Simulation summary

Task: estimate the vdW-DF3-opt2 result for Ta_Hf^{0} (next to 3 S and 3 Se) in trigonal TaHf2S2Se4 in P3m1 (36-atom cell).
Answer: density of states within about 0.4 eV of the Fermi energy 0.359 states/eV per atom

Task: estimate the HSE06 result for tetragonal Pd2Ta3 in I4/mmm.
Answer: density of states within about 0.4 eV of the Fermi energy 0.530 states/eV per atom, modulus of rigidity (Hill average) 67.98 GPa, E_VRH 184.2 GPa, C11 264.5 GPa, C12 223.8 GPa and C13 170.1 GPa

Task: estimate the LDA result for Lu_Sc in tetragonal AgNi2Sc in P4/mmm (25% Lu) (remark: doubtful: differences from other cells or methods may come from unequal k-meshes, smearings or other settings).
Answer: density of states within about 0.4 eV of the Fermi energy 0.398 states/eV per atom

Q: What does HSE06+D3(BJ) give for tetragonal TaHfSe in P4/nmm?
A: The density of states within about 0.4 eV of the Fermi energy is 0.426 states/eV per atom.

Task: estimate the HSE12s result for tetragonal Al6Ni5Pt in P4/mmm.
Answer: density of states within about 0.4 eV of the Fermi energy 0.281 states/eV per atom

Task: estimate the r2SCAN+rVV10 result for Cu substituting for Ni in MnFe4Pt3Ni2 in C2/m (1 in 6).
Answer: density of states within about 0.4 eV of the Fermi energy 0.595 states/eV per atom, near-E_F spin polarization -54.68 %, net spin magnetic moment per cell 55.61 μB and largest local spin magnetic moment μ_spin 3.810 μB

Task: estimate the HSE12s result for ThSi2-type YSi2 in I41/amd.
Answer: density of states within about 0.4 eV of the Fermi energy 0.366 states/eV per atom

Task: estimate the LDA result for Cu_Mn in AlB2-type MnB2 (1 in 8).
Answer: density of states within about 0.4 eV of the Fermi energy 0.361 states/eV per atom, near-E_F spin polarization 20.72 %, net spin magnetic moment per cell 3.501 μB and largest local spin magnetic moment μ_spin 2.414 μB

Q: What does HSE06+D3(BJ) give for Ta_W (site 1 of 3) in trigonal W3NbSe7Te in P3m1 (1 in 9)?
A: The density of states within about 0.4 eV of the Fermi energy is 0.274 states/eV per atom.

Q: What does r2SCAN give for hexagonal Zn2CoHf6 in P-62m?
A: The density of states within about 0.4 eV of the Fermi energy is 1.067 states/eV per atom.

Q: What does SOGGA give for Zn_In in rhombohedral InAuPtSr in R3m (1 in 8) (remark: doubtful: the average over energy may be far from the value at the Fermi level itself, and can even change the other way)?
A: The density of states within about 0.4 eV of the Fermi energy is 0.405 states/eV per atom.

Q: What does r2SCAN+SOC give for rhombohedral GaTa4Te3SeS4 in R3m?
A: The density of states within about 0.4 eV of the Fermi energy is 0.427 states/eV per atom.

Q: What does optB88-vdW give for Sc substituting for Ni in Ni2B in I4/mcm (1 in 16)?
A: The density of states within about 0.4 eV of the Fermi energy is 0.556 states/eV per atom.

Task: estimate the WC result for Ti2CrIr in Fm-3m.
Answer: density of states within about 0.4 eV of the Fermi energy 0.880 states/eV per atom, near-E_F spin polarization -33.15 %, largest local spin magnetic moment μ_spin 0.693 μB, magnetocrystalline anisotropy energy (positive for an easy axis) 0.000 meV atom⁻¹, K_u 0.000 MJ/m³ and orbital moment m_orb of the most strongly magnetic element 0.040 μB

Q: What does HSE12s give for V_Ba^{0} in orthorhombic Rh5Ba2Ge4 in Fmmm (33-atom cell)?
A: The density of states within about 0.4 eV of the Fermi energy is 0.317 states/eV per atom.

Task: estimate the PBEsol result for rhombohedral Al2Zr2Si2C5 in R-3m.
Answer: density of states within about 0.4 eV of the Fermi energy 0.142 states/eV per atom